First-principles data

According to transition-state theory on r2SCAN+rVV10 (no better than guessing on published processes), the initial uptake of tricarbonyl(1,3-cyclohexadiene)ruthenium after the inhibitor pyridine (100 Pa; a layer with a one-molecule gap in each cell wherever it stays) on bare (100) face of TiN vs. amorphous SiO2 with 4.1 OH per nm² (precursor at 10 Pa) (remark: this method missed its lab check on sticking probabilities; first steps on ideal surfaces, not a film's selectivity; one patch of a glass that a learned potential made; the limits are for a further step that takes 1 s or no time; the slab has a lower form; this approach missed its lab check on selectivity; uptake on SiO2 may be too low; uptake on TiN(100) may be too low) has a lower limit of log10 of the uptake rate on TiN(100) over that on SiO2 at 150 °C of -16.7, a lower limit of log10 of the uptake rate on TiN(100) over that on SiO2 at 250 °C of -16.1, a lower limit of log10 of the uptake rate on TiN(100) over that on SiO2 at 350 °C of -15.7, an upper limit of log10 of the uptake rate on TiN(100) over that on SiO2 at 150 °C of -7.3, an upper limit of log10 of the uptake rate on TiN(100) over that on SiO2 at 250 °C of -3.7 and an upper limit of log10 of the uptake rate on TiN(100) over that on SiO2 at 350 °C of -3.5.
According to r2SCAN on r2SCAN+rVV10 geometries, a C atom (bonded to N and 2 C, and to Ir of the surface; one of 2 alike) of intact adsorbed benzotriazole on bare Ir(111) slab (coverage 0.98 per nm²) has a C Bader charge (ground state) of 0.32 e, a q_Bader(C) with the core hole (hole charge included) of -0.80 e, a ΔN_Bader of the adsorbate (core-hole state minus ground state, overestimates charge transfer) of 0.92 and a peak-to-peak variation of the initial-state carbon 1s shift among like atoms of 0.22 eV.
At the PBE0-D3(BJ) level, the gas-phase reaction Ta(NEt)H3 → Ta(NEt)H2 + H (remark: not checked against measurements) shows a bond-breaking enthalpy at 298 K of 323.5 kJ/mol and a ΔS_rxn at 298 K and 1 bar of 117 J/(mol K).
At the DFT-r2SCAN level, a Cl substitutional on P in GaP (in its lowest form at each charge) (remark: not checked against measurements) shows a defect relaxation volume for q = 0 of 5.2 Å3, a min. slope of formation energy vs. (001) biaxial tensile strain across orientational variants of the defect, charge 0 of -105 meV/%, a largest (most positive or least negative) strain derivative of the formation energy among defect orientations, (001) biaxial tension, q = 0 of 113 meV/%, a strain derivative of the defect formation energy for uniaxial stress along [110] (tensile strain positive), charge state 0, minimum over defect orientations of -52 meV/% and a strain derivative of the defect formation energy for uniaxial stress along [110] (tensile strain positive), charge state 0, maximum over defect orientations of 123 meV/%.
At the r2SCAN+rVV10 level, the reaction SiCl2(g) + Cl* → SiCl3* (insertion in a surface bond) at a surface Si atom on Cl-passivated Si(001)-(2×1) (2.36 nm² cell) shows an interatomic distance of the newly created Si-Si bond in the reaction product of 2.35 Å and a d(Si-Cl) of the new bond, product of 2.05 Å.
According to optB88-vdW//rev-vdW-DF2, the splitting of surface-bound MoOBr4 into surface-bound MoOBr3 and one bromine adatom on the molybdenum/silicon-terminated (110) face of tetragonal MoSi2 (remark: this method puts whole depositions too far uphill) has a surface reaction energy ΔE, each adsorbate in its own cell of -0.68 eV.
At the DFT-HSE06 level, a single S adatom on 2% biaxially tensile-strained freestanding monolayer 2H-WS2 shows a most stable charge state for E_F at midgap of 0.00 e and a sole stable charge state of 0.00 e.
According to transition-state theory on rev-vdW-DF2//r2SCAN+rVV10, the reaction SiH2I2 → SiH2I* + I* at a full inhibitor layer of aniline (bound by aniline → C6H6N* + ½ H2; 5.4 per nm²), less one molecule per cell, on Cu(111) (clean surface) (1.48 nm² cell, gas at 10 Pa) (remark: not checked against measurements; from a constrained structure, not a true saddle; the top may be a constrained point on the way into the layer; with estimated vibrations) has a lg(k/s⁻¹) for the reaction starting from the adsorbed state, 400 °C of 8.4.
At the r2SCAN+rVV10 level, the reaction C2H4(g) → C2H4* (addition to dangling bonds; one C atom bonds to each site) at the two atoms of one dimer (bare Ge and bare Ge) on bare silicon (001) wafer surface, 2×1 reconstructed (2.36 nm² cell) shows a final-state C–Ge bond length (shorter of the two bonds formed) of 2.02 Å and a longer of the two new C-Ge bond distances in the product of 2.03 Å.
At the r2SCAN + T-matrix and Boltzmann transport level, interstitial Fe in alpha-Ga2O3 in R-3c (charge +2, 4 unpaired electrons, no free-carrier scattering, averaged over directions) (remark: this method missed its lab check on dopants that give free carriers; the defect's scattering is probably a little low; leaves out scattering by the defect's spin or reorientation) shows a defect density required to reduce the lattice thermal conductivity by 10% at 300 K of 2.9e+19 per cm³ and a defect density required to reduce the lattice thermal conductivity by 50% at 300 K of 5.3e+20 per cm³.
At the r2SCAN-D4//ωB97X-D3(BJ) level, the gas-phase DEA process e⁻ + Al(NH2) → Al + NH2⁻ (remark: not checked against measurements) shows a thermochemical onset at 0 K of 3.64 eV.
At the DFT-PBEsol level, randomly placed interstitial O atoms in TiSi in Pnma (3.1 per 100 lattice sites) shows a ρ of 4.31 g/cm³ and a volume change relative to the perfect crystal with the same number of lattice sites (uncertainty at least 0.5 percentage points) of 2.1 %.
According to LAK on r2SCAN geometries, an O atom (bonded to 4 Zn at 1.92 to 1.97 Å) in amorphous gallium zinc oxide with an atomic Ga:Zn ratio of 1:5 (defect-free, quenched sample 2) (remark: such values missed their lab check; a learned potential made the glass; the sign means little, as η is near 1) has a ¹⁷O quadrupole coupling C_Q (eQV_zz/h) of 1.63 MHz.
According to r2SCAN+rVV10, one Ne atom in Si32P4O74 model of phosphosilicate glass with one phosphorus atom per eight silicon atoms (at one cell's bottleneck, in a ring of 10 Si, 1 P and 11 O atoms, centred 2.21 Å from the nearest atom of the undisturbed glass, closest contact Ne to O 2.41 Å) (remark: not checked against measurements; the glass is a bond-switching model) has an E_a for permeation (highest transition state on the easiest route through the glass vs. the free gas) of 0.27 eV, an activation energy for diffusion, from the most stable site to the top of the easiest path through the glass of 0.42 eV and a change in the permeation barrier due to zero-point motion of 0.03 eV.
At the r2SCAN-D4//ωB97X-D3(BJ) level, cleavage of the IrO–F bond in gas-phase IrOF (remark: not checked against measurements; a ground state's spin is unsure) shows a bond cleavage energy at 0 K of 5.43 eV.
According to transition-state theory on r2SCAN+rVV10, the reaction O-[C3H9Si]* + MoO2Cl2 → O-MoOCl2(O[C3H9Si])* at a full inhibitor layer of (dimethylamino)trimethylsilane (bound by SiMe3(NMe2) + H* → SiC3H9* + C2H7N; 3.4 per nm²) on amorphous TiO2 with 4.1×10¹⁴ OH/cm² (1.46 nm² cell, gas at 10 Pa) (remark: not checked against measurements; one patch of a glass that a learned potential made; the product can fall back, so it assumes a further step that takes 1 s; with estimated vibrations) has a log10 of the net rate per site in s⁻¹ at 250 °C, ignoring competing reactions of -8.9, a log10 of the net rate per site in s⁻¹ at 400 °C, ignoring competing reactions of -9.6 and a log10 of the net rate per site in s⁻¹ at 550 °C, ignoring competing reactions of -10.4.